Calculated properties

orthorhombic Mo3Nb5 (space group #25)
functional: r2SCAN+SOC
theoretical band-gap energy: 0.00 eV

LaCo (space group R-3m)
functional: HSEsol
theoretical band-gap energy: 0.00 eV

tetragonal Cs2FNbO3 (space group #107), lattice fixed to that of Rb2NbO3F
functional: vdW-DF3-opt1
theoretical band-gap energy: 1.68 eV

orthorhombic Br3Cs3IRb (space group #38)
functional: evGW0@r2SCAN
theoretical band-gap energy: 6.63 eV

α-dimagnesium tricarbide
functional: vdW-DF-cx
theoretical band-gap energy: 1.62 eV

monoclinic GeSe4Sn (space group #12)
functional: TPSSh
theoretical band-gap energy: 0.69 eV

Al3InS6 (space group Cm)
functional: HSE06
theoretical band-gap energy: 3.46 eV

rhombohedral CdO6Sn2Zn (space group #146)
functional: PBEsol+U
theoretical band-gap energy: 1.11 eV

Ga2NP (space group R3m)
functional: HISS
theoretical band-gap energy: 0.00 eV

SrPt2Zn3 (space group P6/mmm)
functional: TM
theoretical band-gap energy: 0.00 eV

hexagonal In2Ir (space group #189)
functional: HSE06
theoretical band-gap energy: 0.00 eV

rhombohedral CdMgS2 (space group #160)
functional: AM05+U
theoretical band-gap energy: 1.78 eV